Calculated properties

With HSE06 on r2SCAN geometries, we obtain for an O atom (bonded to 1 In, 1 Ga and 1 Zn; to 1 In, 1 Ga and 2 Zn without the defect; 3.78 Å from the defect) at interstitial H (charge +1; as a hydroxyl; nearest metals Zn at 2.4 Å, Zn at 2.5 Å, In at 2.7 Å, Ga at 2.7 Å and Zn at 2.8 Å) in a-InGaZnO₄ (cooling rate 3 K/ps) (remark: such values missed their lab check; a learned potential made the glass; includes a lasting rearrangement of the glass) an oxygen-17 quadrupolar coupling C_Q of 4.07 MHz.